First-principles data

AlCuSe$_2$ [P4$_2$/m] (+0.75% isotropic strain within the (001) plane) was studied in DFT-HSE06, where its lattice parameter a equals 6.148 Å, its unit-cell edge length c equals 6.176 Å, its volumetric mass density equals 3.534 g/cm³, its mean nearest-neighbour distance equals 2.323 Å, its minimum first-shell distance around Se equals 2.292 Å and its longest Se–neighbour distance in the first coordination sphere equals 2.416 Å. When unstrained AlCuSe2 (chalcopyrite, I-42d) is measured, the density is 4.7 g/cm³.
Within optB88-vdW, ordered Cd$_{0.5}$Hg$_{0.5}$O [Pmmn] is found to have a D(E) averaged from about 0.4 eV below to about 0.4 eV above E$_F$ of 0.334 states/eV per atom.
Mg$_3$PbSeTe$_3$ [Pmm2] was studied in PET-MAD-S 1.6 (machine-learned potential), where its mean atomic volume equals 35 A^3/atom.
NaClF6 [R-3] was studied in DFT-r2SCAN, where its computed VBM–CBM gap equals 3.2 eV.
Within r2SCAN+D3(BJ), NbPtSn$_2$Te$_8$ [P2/m] is found to have a mean atomic volume of 30 A^3/atom.
Within DFT-PBEsol, Ac2SeSBr2 [P-4m2] (+1% biaxial strain in the (001) plane) is found to have a computed lowest direct band-gap energy E$_{dir}$ of 3.121 eV.
C40 Si$_2$V [P6$_2$22] (+2.25% [11$\bar{2}$0]/[1$\bar{1}$00] shear strain) was studied in SevenNet-l3i5 (machine-learned potential) (remark: without LO-TO splitting), where its top zone-centre optical mode equals 400 1/cm.
C$_3$NRu$_2$Ti$_2$ [Cmmm] was studied in BEEF-vdW, where its formation energy equals -0.1 eV per atom.